Simulation summary

compound  system  theory  remark  quadrupole coupling C_Q of ¹⁷O [MHz]
low-density amorphous InGaZnO4 (5.24 g/cm³)  O atom (bonded to 1 In, 1 Ga and 1 Zn; 3.65 Å from the defect) at interstitial H (charge +1; as a hydroxyl; nearest metals In at 2.6 Å, In at 2.7 Å, In at 2.7 Å, Zn at 2.7 Å and Zn at 3.6 Å)  HSE06 on r²SCAN geometries  such values missed their lab check; a learned potential made the glass  5.14